AgPd9Sc2 [P4/mmm] was studied in DFT (r2SCAN), where its wavelength (dip in reflectance) equals 670 nm and its reflectance (dip in reflectance) equals 47 %.
Within DFT (r2SCAN), Ni4Rh [I4/m] is found to have an interband ε2 (0.5 eV) of 96, an interband ε2 (0.75 eV) of 57, an interband ε2 (1 eV) of 54, an interband ε2 (1.25 eV) of 45, an interband ε2 (1.5 eV) of 38 and an interband ε2 (2 eV) of 26.
Within r2SCAN+rVV10, CuZn2F8 [P-1] is found to have a calculated band gap of 0.4 eV.
Within DFT (r2SCAN), Ga8Ag [I4/mmm] is found to have a formation energy of 0.1 eV/atom.
C2H16B9N [P21] was studied in r2SCAN+rVV10, where its formation energy equals -0.1 eV/atom.
Within r2SCAN with spin–orbit coupling, K2CsSb2Br9 [P-3m1] is found to have a valence spin splitting of 0.00 meV, a valence spin splitting coefficient α of 0.00 eV Å, a conduction spin splitting of 0.00 meV and a conduction spin splitting coefficient α of 0.00 eV Å.
SnNi6S2 [I4mm] was studied in DFT (r2SCAN), where its formation energy equals -0.3 eV/atom.
C14H9F3N3 [P-1] was studied in r2SCAN+rVV10 shifted to the HSE06 gap, where its refractive index at 589 nm (at 21° from b) equals 1.59, its refractive index at 589 nm (along c) equals 1.96 and its refractive index at 589 nm (at 31° from a) equals 2.07.
Within hybrid DFT (HSE06), orthorhombic Zr2WO12P2 is found to have a calculated least direct gap of 5.30 eV, a calculated band gap with spin-orbit coupling of 5.28 eV and a calculated least direct gap with spin-orbit coupling of 5.29 eV.
Within DFT (r2SCAN), Sc6TeSe2S3 [C2/m] is found to have an elastic constant (C46) of -13.8 GPa.
Within r2SCAN with spin–orbit coupling, SnMgSb2 [I-42d] is found to have a r2SCAN gap with the coupling of 0.63 eV.
Within DFT (r2SCAN), Pt9TaY2 [P4/mmm] is found to have a mean Bader charge (Y) of 1.80 e, a mean Bader charge (Ta) of 1.88 e and a mean Bader charge (Pt) of -0.61 e.
ordered Ba0.25Sr0.5Ca0.25 [Pmm2] was studied in DFT (r2SCAN), where its electrons per atom (filled shells, Ba 5p) equals 6.0 and its band centre from the Fermi level (filled shells, Ba 5p) equals -14.64 eV.
Pt2Co [I4/mmm] was studied in DFT (r2SCAN), where its plasma frequency equals 6.98 eV, its rms Fermi velocity equals 6.48 ×10⁵ m/s, its resistivity times mean free path equals 7.45 ×10⁻¹⁶ Ω m², its lowest plasma frequency equals 5.44 eV, its highest plasma frequency equals 7.64 eV and its resistivity times mean free path along best axis equals 6.04 ×10⁻¹⁶ Ω m².
CoLaSb [Cmcm] was studied in DFT (r2SCAN), where its states at Fermi level with spin-orbit coupling equals 0.71 per eV per atom.
Al3FeSc3Ge2 [P-62m] was studied in DFT (r2SCAN), where its quadrupole coupling size (Ge) equals 23.6 MHz and its highest NQR line (Ge) equals 3.93 MHz.